Simulation summary

| compound | symmetry | method | K_0 [GPa] | measured |
|---|---|---|---|---|
| silicon-III | - | r²SCAN | 92 | bulk modulus = 117 GPa (Si-III (bc8), pressure derivative fixed at 5, compression) |
| Al₂CoCr₂Si₄ | I4/mmm, No. 139 | r²SCAN | 185 | - |